Computed values

Calculations on a Pt-for-Pd substitution (PtPd) (next to 2 Ge and 9 Pd) in Pd5Ge (C2/m) (site fraction 1/30) with PET-MAD-S 1.6 (machine-learned potential) yield a ΔE_sub of 0.1 eV. With HISS, we obtain for WMo2Se2Te4 (P3m1) a calculated largest eigenvalue gap in the neighborhood of the Fermi level of 0.844 eV and a calculated energy of the lowest unoccupied state relative to the highest occupied state of 0.844 eV. With MACE-MPA-0 (machine-learned potential), we obtain for Ru2Cu3Al5 (C2/m) an elastic Debye temperature θD of 450.3 K. Calculations on the (100) surface of Ti8Zn (I4/mmm) (8.6 Å slab) with PBEsol yield an electron work function of 3.5 eV.